First-principles data

Crystal, Case, Theory, Remark, Thermodynamic energy threshold E_thr at 0 K [eV]
gas-phase dissociative ionization e⁻ + [LiH]2 → LiH⁺ (as loosely held pieces) + LiH + 2 e⁻, -, r2SCAN-D4//ωB97X-D3(BJ), not checked against measurements, 9.53
the gas-phase dissociative electron attachment e⁻ + GaMe2(OMe) → GaMe(OMe)⁻ + CH3, -, PBE0-D3(BJ)//ωB97X-D3(BJ), not checked against measurements, 1.73
dissociative ionization of gaseous Ti(SH)₄ by electron impact to give Ti(SH)₃ + SH⁺ + 2 e⁻, -, B2GP-PLYP-D3(BJ)//ωB97X-D3(BJ), not checked against measurements, 13.65
Hf(NH₂)⁺ + NH₂⁻ channel in the electron-impact ion-pair dissociation of gas-phase Hf(NH₂)₂, -, PBE0-D3(BJ)//ωB97X-D3(BJ), not checked against measurements; the spin-orbit correction may lower a closed shell slightly too much, 10.06
dissociative ionization of gas-phase ZnHCl by electron impact to give ZnCl⁺ + H + 2e⁻, -, CCSD(T)//ωB97X-D3(BJ), not checked against measurements, 12.30
gas-phase ion-pair formation e⁻ + Si(OH)(OEt) → Si(OH)⁺ + OEt⁻ + e⁻, -, CCSD(T)//ωB97X-D3(BJ), not checked against measurements, 9.83
dissociative electron attachment to gas-phase NbOCl₃ yielding NbCl₃⁻ + O, -, ωB97M-V//ωB97X-D3(BJ), "not checked against measurements; unsure, as CCSD(T) disagrees", 5.13
gas-phase dissociative electron attachment e⁻ + Ga(OMe) → Ga⁻ + OCH3, -, B2GP-PLYP-D3(BJ)//ωB97X-D3(BJ), not checked against measurements; an atom's spin-orbit lowering may be too small, 3.98
gas-phase dissociative electron attachment e⁻ + MoCpMe(CO) → MoCp(CO)⁻ + CH3, -, ωB97M-V//ωB97X-D3(BJ), not checked against measurements; a ground state's spin is unsure, 1.70
"process e⁻ + Si(CF₃) → Si⁻ + CF₃ (DEA, gas phase)", -, ωB97M-V//ωB97X-D3(BJ), not checked against measurements, 1.65
gas-phase dissociative electron attachment e⁻ + PhNO2 → C6H4NO2⁻ (SMILES O=[N+]([O-])c1[c]cccc1) + H, parent molecule: nitrobenzene, B2GP-PLYP-D3(BJ)//ωB97X-D3(BJ), not checked against measurements, 2.86
electron-impact fragmentation of TiCl₃(NH₃) gas into the anion TiCl₃⁻ and the cation NH₃⁺, -, B2GP-PLYP-D3(BJ)//ωB97X-D3(BJ), not checked against measurements, 9.33